A pair made of C at the O position and N at the O position in alpha-Al2O3 (charge +2, spin 1/2, about C1 symmetry, nucleus: Al with 5 O at 1.86 to 2.00 Å and 1 N at 1.96 Å, 2.86 Å from the atom with the most spin) was studied in HSE06 (remark: the sign means little, as η is near 1), where its ²⁷Al quadrupolar coupling constant equals -2.93 MHz and its asymmetry of the EFG tensor equals 0.95.
Within r2SCAN, chlorine substituting for oxygen in amorphous indium gallium zinc oxide (In:Ga:Zn = 10:1:1) (substituting for O that had bonds to Zn (1.97 Å), In (2.13 and 2.21 Å) and Ga (2.15 Å), n-type limit (E_F at CBM), ½Cl2 and ½O2 reservoirs) (remark: a learned potential made the glass; not checked against measurements; one site in one model) is found to have an energy required to form the defect in charge state +1 of 0.82 eV.
the gas-phase reaction TiF4 + SiH4 → TiHF3 + SiH3F was studied in ωB97M-V//PBE0-D3(BJ) (remark: not checked against measurements), where its H_TS − ΣH(separated reactants) at 298 K, one step equals 106.8 kJ mol⁻¹, its ΔG‡ (298 K, 1 bar), one step, relative to separated reactants equals 144 kJ mol⁻¹, its ΔG‡ (500 K, 1 bar), one step, relative to separated reactants equals 170 kJ mol⁻¹ and its ΔG‡ (700 K, 1 bar), one step, relative to separated reactants equals 197 kJ mol⁻¹.
Within r2SCAN, the Σ17 (530)[001] symmetric tilt boundary of a rock-salt MgO bicrystal (remark: not checked against measurements) is found to have an ideal work of cleavage of the bulk crystal on the GB planes of 3.98 J/m^2.
Within r2SCAN+rVV10 with PBEsol's Born charges and ε∞, a coherent, periodic (110) multilayer of perovskite-phase SrTiO3 and LaAlO3 (2 and 2 cation planes in turn, stress-free, space group P2/m, pseudocubic axes a ≤ b, single domain at 0 K and fixed strain) (remark: this method missed its lab check; omits the quantum motion that keeps real SrTiO3 non-polar) is found to have a minimum principal static relative permittivity of 39.7, an intermediate principal value of the static permittivity tensor of 47.1 and a highest principal value of the static permittivity tensor of 58.4.
a single Mo adatom at a B step (with a triangular microfacet) of Ir(111) was studied in RPBE, where its energy change for attachment to the step from the lower terrace, relative to the terrace site equals -0.724 eV.
Within HSE06, a C dangling bond (backed by three Si, a C adatom over a second-layer C) near the interface of SiO2 on the polar faces of 4H-SiC (model 2) (0.4 Å into the amorphous SiO2 from interface 1, the Si face (0001) of 4H-SiC against SiO2) (remark: one site in one model; this method missed its lab check; includes rebonding) is found to have an optical charge-transition level from charge 0 to +1, relative to the 4H-SiC VBM of 0.71 eV, a structural relaxation energy after vertical charging, q = 0 to q = +1 of 1.82 eV and a 1D configuration coordinate offset ΔQ, charge states +1/0 of 2.2 amu^½ Å.
H out-diffusion at the Cu(111) surface (2.0 H/nm², most stable site at 2.15–4.3 Å depth → most stable site at depth ≤ 2.15 Å) was studied in r2SCAN+rVV10 on rescaled rev-vdW-DF2 geometries, where its energy barrier for the entire pathway, neglecting zero-point vibrational energy equals 0.38 eV.
one N atom replacing one O atom in amorphous In-Zn oxide (In:Zn atomic ratio 1:3) (O site, pre-defect bonds 1.99/2.02 Å to Zn and 2.13/2.30 Å to In, E_F = E_C, vs. ½N2 and ½O2) was studied in HISS (remark: a learned potential made the glass; not checked against measurements, and a related check on crystals missed; one site in one model), where its energy required to form the defect in charge state +1 equals 6.63 eV and its energy required to form the defect in charge state -1 equals 3.51 eV.
The reaction CH3O3S* + H* → MeSO3H at a full inhibitor layer of methanesulfonic acid (bound by MeSO3H + NH2* → CH3SO3* + NH3; 3.4 per nm²) on amorphous Si3N4 surface with 4.3 NH2 nm⁻² and 4.3 NH nm⁻² (slab cell with a surface area of 1.16 nm²) was studied in HSE06-D3(BJ)//r2SCAN+rVV10 (remark: r2SCAN+rVV10 missed its lab check on layers' densities and losses; a lower path may exist; its edge-sharing tetrahedra may be unusually reactive; one patch of a glass that a learned potential made; the slab has a lower form), where its activation barrier equals 3.30 eV.
A surface Ru atom (bonded to O and 9 Ru, and to 2 O of the adsorbate; 1.0 Å below the adsorbate-free surface's top heavy atom) beside reacted RuO4 (split into O2Ru (on Ru) and 2 × O (on Ru)) on O-precovered Ru(0001) (0.25 ML, hcp sites, 2×2) (surface coverage 0.99 nm⁻²) was studied in r2SCAN ΔSCF on r2SCAN+rVV10 geometries (remark: its lab check passed, but had no case like this; other products may be lower), where its Ru 3d5/2 core-level binding energy (CLBE, Fermi-level reference, aligned to one measured peak) equals 280.59 eV, its Ru 3d5/2 chemical shift referenced to the substrate's own Ru 3d5/2 line equals 0.59 eV, its initial-state term of ΔE_B(Ru 3d5/2) relative to the substrate line equals 0.69 eV and its screening component of the substrate-referenced ruthenium 3d5/2 binding-energy shift equals -0.10 eV.
a Pca2_1 HfO2 (101) slab in vacuum (8 cation layers) (polar axis c, in-plane lattice relaxed, with areas as cut, with 1 × (OH⁻ added on the positive face and H⁺ added on the negative face) per 36 Å² cell) was studied in HSE06 on r2SCAN+rVV10 geometries (remark: not checked against measurements; rough, as the bare film leaves this phase), where its H2O adsorption energy per pair of charges placed on the faces, relative to the clean slab (negative if exothermic) equals 0.405 eV.
gaseous Se(OEt)⁻ (singlet, anion of: ethoxoselenium) was studied in ωB97X-D3(BJ), where its distance between Se and O equals 1.879 Å.
Within r2SCAN, N on O's site in amorphous In-Ga-Zn oxide (In:Ga:Zn = 3:2:1) (at an O site originally bonded to Ga at 1.85 Å, Ga at 1.97 Å, In at 2.25 Å, In at 2.63 Å) (remark: a learned potential made the glass; not checked against measurements, and a related check on crystals missed; a single hole may be bound too weakly; one site in one model) is found to have a transition level ε(1+/0) measured down from the CBM of 1.24 eV and a transition level ε(1+/0) measured from the VBM of 0.21 eV.
Within HSE06, a vacancy on the N sublattice in 2H-AlN (charge +2, spin 1/2, about C3v symmetry, nucleus: N with 4 Al at 1.84 to 1.91 Å, 1.84 Å from the atom with the most spin, mean of 3 alike) is found to have an isotropic part of the nitrogen-14 hyperfine tensor of 5.25 MHz, an axial part b of the ¹⁴N hyperfine interaction (A∥ = a_iso + 2b) of 1.68 MHz, a ¹⁴N nuclear quadrupole coupling constant of 0.46 MHz, an asymmetry of the EFG tensor of 0.17, a Voronoi spin population of the atom of 0.031 electrons and an integrated s spin density inside the atomic PAW sphere of 0.002 electrons.
gaseous VO(OMe)2 (name: dimethoxooxovanadium) was studied in binary-encounter-Bethe (BEB) theory on Hartree-Fock orbitals with an ωB97M-V threshold (remark: not checked against measurements; its ionization threshold is unsure; Hartree-Fock's electronic state may differ from DFT's), where its total electron impact ionisation cross-section at 10 eV equals 0.173 Å², its total electron impact ionisation cross-section at 12 eV equals 0.425 Å², its total electron impact ionisation cross-section at 15 eV equals 1.30 Å², its total electron impact ionisation cross-section at 20 eV equals 3.64 Å², its total electron impact ionisation cross-section at 30 eV equals 7.67 Å² and its total electron impact ionisation cross-section at 50 eV equals 11.5 Å².
Within rev-vdW-DF2//r2SCAN+rVV10, the removal of one surface atom as TiBr4(g) on anatase TiO2(101), initially without adsorbates, modified by swapping 2.6 O per square nanometre for 2 Br apiece (A = 1.16 nm² per surface cell) (remark: not checked against measurements; an upper bound) is found to have an E_removal (easiest site found, any ligands from the surface) of 5.35 eV.
Within r2SCAN, a Ga atom (bonded to 4 O; 3.73 Å from the defect) at an O vacancy (charge 0; the missing O was bonded to 3 Ga; nearest metals Ga at 1.5 Å, Ga at 1.9 Å, Ga at 2.5 Å, Ga at 3.1 Å and Ga at 3.5 Å) in amorphous GaZnO_x (Ga/Zn = 5/1) (remark: such values missed their lab check; a learned potential made the glass) is found to have a ⁷¹Ga NMR quadrupolar coupling parameter C_Q of -4.7 MHz and an asymmetry η_Q of the quadrupole coupling tensor of 0.80.
MoF6 adsorbed on a full inhibitor layer of pyridine (bound by pyridine → C5H4N* + ½ H2; 4.5 per nm²) on TiN (100), bare (1.78 nm² surface unit cell, gas-phase pressure of 10 Pa) was studied in transition-state theory on rev-vdW-DF2//r2SCAN+rVV10 (remark: not checked against measurements; each molecule is taken to wait as the bound ion; its electronic state is in doubt; the adsorbed precursor is ionized, so this holds only at about one per cell; with estimated vibrations), where its log10 of the equilibrium site occupancy (fraction of sites) by the intact molecule at 400 °C, neglecting reactions equals 0.0.
acid hydrolysis of the Si–N bond in the silicon nitride cluster model Si(NH2)F2-NHSiH3 by H3O⁺ in aqueous solution (microsolvated by 3 extra waters, 1 mol/L etchant, associative route) was studied in r2SCAN-D4/SMD//B3LYP-D4 (remark: this method missed its lab check), where its TS4 Gibbs free energy w.r.t. reactants at infinite separation (Si–O bond making, 25 °C) equals -18.7 kJ mol⁻¹, its relative Gibbs energy of intermediate 4 (adduct, 25 °C, separated reactants taken as zero) equals -51.9 kJ mol⁻¹, its Gibbs energy of the fifth transition state relative to the separated reactants (Si-N breaks and H transfer, 25 °C) equals -14.0 kJ/mol and its relative Gibbs energy of the post-reaction complex (25 °C, separated reactants as zero) equals -80.1 kJ mol⁻¹.
Within B2GP-PLYP-D3(BJ)//ωB97X-D3(BJ), the gas-phase dissociation CuCl(OH2) → Cu(OH2) + Cl (remark: not checked against measurements) is found to have a 0 K bond dissociation energy of 4.71 eV.
MoOCl4 adsorbed on a full inhibitor layer of trimethoxy(propyl)silane (bound by Si(nPr)(OMe)3 → SiC5H13O2* + CH2O* + ½ H2; 2.0 per nm²), less one molecule per cell, on Mo(110) (clean surface) (1.54 nm² surface unit cell, gas-phase pressure of 10 Pa) was studied in transition-state theory on r2SCAN+rVV10 (remark: not checked against measurements; with estimated vibrations), where its log10 of the equilibrium site occupancy (fraction of sites) by the intact molecule at 400 °C, neglecting reactions equals 0.0.
Within B3LYP-D4/C-PCM, Si–N bond scission by aqueous HF/CH3COOH in the SiN_x model cluster Si(NHSiH3)2F-NHSiH3 (1 M pre-complexed etchant, +3 explicit H2O, associative route) (remark: this method missed its lab check; ωB97M-V's Si-N barriers are far below those from measured etch rates) is found to have an increase in Gibbs energy at 25 °C across the pair of points setting the barrier in ωB97M-V of 50.3 kJ mol⁻¹.
Na on Si's site in 3C-SiC in F-43m (neutral, 3 unpaired electrons, 1e20 defects/cm³) was studied in r2SCAN + T-matrix and Boltzmann transport (remark: this method missed its lab check; leaves out scattering by the defect's spin or reorientation; may not be converged in the phonon mesh; the change in the bonds probably reaches beyond the atoms calculated), where its lattice thermal conductivity κ_L at 200 K equals 320 W/mK, its lattice thermal conductivity κ_L at 400 K equals 175 W/mK and its lattice thermal conductivity κ_L at 600 K equals 125 W/mK.
Within optB88-vdW//rev-vdW-DF2, the reaction H2* → 2 H* on Al/Ir-terminated IrAl(110) (remark: not checked against measurements) is found to have a ΔE of reaction with adsorbates at infinite separation of -1.09 eV.
Within r2SCAN, a Ga atom (bonded to 4 O; 3.49 Å from the defect) at an O vacancy (charge +2; the missing O was bonded to 3 In; nearest metals In at 2.3 Å, In at 2.4 Å, In at 3.0 Å, Ga at 3.5 Å and In at 3.6 Å) in InGaZnO4 (amorphous, low density, 5.53 g/cm³) (remark: such values missed their lab check; a learned potential made the glass; includes a lasting rearrangement of the glass) is found to have a ⁷¹Ga NMR quadrupolar coupling parameter C_Q of -15.3 MHz and an asymmetry η_Q of the quadrupole coupling tensor of 0.25.
Within r2SCAN molecular dynamics, a struck Ge lattice atom in SiGe in No. 216 (PKA coordinated by 4 Si, 144-atom supercell, 0 K, recoil direction [1 0.08 0.09], 55° from the direction to a bonded neighbor, impact parameter 1.4 Å with the Si atom 4.4 Å ahead, single trajectory, PKA energy 20.6 eV) is found to have a kinetic energy of the primary knock-on atom at 5.9 fs of 19.50 eV, a kinetic energy of the primary knock-on atom at 9.05 fs of 18.27 eV, a kinetic energy of the primary knock-on atom at 12.31 fs of 16.88 eV, a kinetic energy of the primary knock-on atom at 17.45 fs of 15.00 eV, a kinetic energy of the primary knock-on atom at 26.65 fs of 12.98 eV and a kinetic energy of the primary knock-on atom at 40.46 fs of 11.08 eV.
Within binary-encounter-Bethe (BEB) theory on Hartree-Fock orbitals with an ωB97M-V threshold, gaseous InMe3(PH3) (name: trimethyl(phosphine)indium) (remark: not checked against measurements) is found to have a total electron impact ionisation cross-section at 10 eV of 0.539 Å², a total electron impact ionisation cross-section at 12 eV of 1.45 Å², a total electron impact ionisation cross-section at 15 eV of 3.22 Å², a total electron impact ionisation cross-section at 20 eV of 7.57 Å², a total electron impact ionisation cross-section at 30 eV of 13.3 Å² and a total electron impact ionisation cross-section at 50 eV of 17.8 Å².
Within detailed balance with unit sticking on r2SCAN+rVV10//rev-vdW-DF2, adsorbed cyclo-CH2CH2CH2CHCH on hexagonal MoSi2(10-11) with Si termination (remark: the same calculation in rev-vdW-DF2 missed its lab check on binding energies) is found to have a log10 k_des(200 °C) in s⁻¹ of 1.0, a log10 k_des(300 °C) in s⁻¹ of 3.9 and a log10 k_des(400 °C) in s⁻¹ of 6.0.
Be12Co in No. 139 (r2SCAN-optimized geometry) was studied in r2SCAN + Boltzmann transport with a constant mean free path (remark: this method missed its lab check), where its Hall carrier density at 295 K from the absolute value of the average Hall coefficient equals 3.31 ×10²² cm⁻³ and its μ_H/λ at 295 K (mean free path λ in nm) equals 0.952 cm²/Vs.
Li at an W site in a-W2N (arithmetic mean over sites) was studied in PBEsol on r2SCAN geometries (remark: not checked against measurements; a learned potential made the glass; some hops differ from the host atom's; sites were chosen for an easy hop of the host's atom), where its impurity–vacancy binding energy with a neighboring V_W (positive values mean attraction) equals 0.03 eV and its vacancy-hop activation energy relative to W self-diffusion (migration barrier difference minus binding energy) equals -1.51 eV.
Within r2SCAN, an H atom (no metal; nearest O at 2.27 and 2.44 Å; H at 0.748 Å) at an O vacancy holding two H (charge +1; as H2; the missing O was bonded to 1 In, 2 Ga and 1 Zn; nearest metals Ga at 2.1 Å, Ga at 2.3 Å, In at 2.4 Å, Zn at 2.8 Å and Ga at 3.4 Å) in a-InGaZnO (In:Ga:Zn = 2:3:1) (remark: a learned potential made the glass; this form is never the stable one in HSE06) is found to have a local s spin magnetization inside the PAW sphere of 0.005 electrons.